Calculated properties

ordered Mg₀.₅Zn₀.₅O (P-4m2), at 15 GPa by rigid-ion Morse (force field) -> volume per atom 9.8 Å³ per atom
Ca4BiTe2Br (I4/mmm), at 0.5 GPa by DFT (r2SCAN) (remark: without LO-TO splitting) -> highest optical phonon frequency at Γ 183 cm-1
ErPdSb (F-43m) by DFT (r2SCAN) -> wavenumber of the lowest-lying optical phonon at the Brillouin zone centre (negative if imaginary) 135.8 cm-1
Ba2 S1 Se2 Te1 (P1) by DFT (PBEsol) -> volume per atom 32.9 Å³ per atom
ordered Ba₀.₂₅Ca₀.₇₅Pb₂ (R32) by hybrid DFT (HSE06) -> density of states within about 0.4 eV of the Fermi energy 0.381 states/eV per atom
Ir1 Pr1 Pt1 (Imma) by MS-PBEl -> enthalpy of formation -0.97 eV per atom
Ba2 Ir1 O6 Pd1 (Fm-3m), in the Ba₂IrNiO₆ lattice by PBEsol+U -> density of states within about 0.2 eV of the Fermi energy 0.535 states/eV per atom, spin polarization around the Fermi energy -35.03 %, largest single-site spin moment (m_max) 1.402 Bohr magnetons
Co3 Ga2 V1 (Cmmm) by DFT (PBEsol) -> volume per atom 11.5 Å³ per atom
Er1 Lu1 O8 V2 (I-4) by hybrid DFT (HSE06) -> electron effective mass 2.18 m₀
F2 Fe2 O1 Pb2 S2 (I4/mmm), at 2 GPa by MS0 -> density of states within about 0.2 eV of the Fermi energy 0.248 states/eV per atom, spin polarization around the Fermi energy 33.92 %, largest single-site spin moment (m_max) 3.469 Bohr magnetons
Ti4AuSnC2 (P-6m2) by PET-OMAD-S (machine-learned potential) (remark: without LO-TO splitting) -> highest optical phonon frequency at Γ 631 cm-1
rhombohedral LaGaO3 (R-3c), +3.6% biaxial strain in the (0001) plane, other dimensions held by DFT (r2SCAN) -> calculated direct band gap 3.590 eV; vs lab value: unstrained LaGaO3 (orthorhombic perovskite, Pnma): band gap 4.4 eV
Au5 Cr1 (Cmmm), -1.5% (001) biaxial strain by hybrid DFT (HSE06) -> density of states within about 0.4 eV of the Fermi energy 0.219 states/eV per atom, largest single-site spin moment (m_max) 4.106 Bohr magnetons
CaLaIrZn (Amm2) by hybrid DFT (HSE06) -> volume per atom 25.0 Å³ per atom
Cu1 Ge2 Pt1 Sr1 (I-4m2) by PET-OMat-S (machine-learned potential) -> bulk modulus K 74 GPa
Se6 Sn1 Ti1 Zr1 (P3m1), uniaxially strained by +0.5% along [0001] by HSE06+D3 -> a 3.716 angstrom, c-axis lattice parameter 18.90 angstrom, density ρ 5.375 g/cc, mean NN distance 2.642 angstrom, shortest center-to-vertex distance in the Se coordination polyhedron 2.582 angstrom, maximum first-shell bond length around selenium 2.673 angstrom
Li2 S3 Se1 Ta2 (P3m1) by DFT (PBEsol) (remark: without LO-TO splitting) -> highest optical phonon frequency at Γ 451 cm-1
Sr3CaO4 (Pm-3m), +1% uniaxial strain along [001] by DFT (r2SCAN) -> energy relative to the unstrained structure 0.657 meV/atom, stress along the uniaxial loading direction (positive for tension) 1.629 GPa
Al1 Ga3 N2 P2 (P3m1) by DFT (LDA) -> enthalpy of formation -0.48 eV per atom
Hf2ZrNbN4 (P3m1) by DFT (PBEsol) -> enthalpy of formation -1.70 eV per atom
defect chalcopyrite ZnGa₂Se₄ by DFT (LDA) -> enthalpy of formation -0.60 eV per atom
Au1 Ca1 Ge1 Zn2 (I4mm) by r2SCAN+SOC -> density of states within about 0.2 eV of the Fermi energy 0.304 states/eV per atom
Pd5 Rh1 (P4/mmm) by rev-vdW-DF2 -> density of states within about 0.2 eV of the Fermi energy 2.083 states/eV per atom
Al4 Ga3 P7 (I-4m2) by DFT (LDA) -> calculated direct band gap 1.486 eV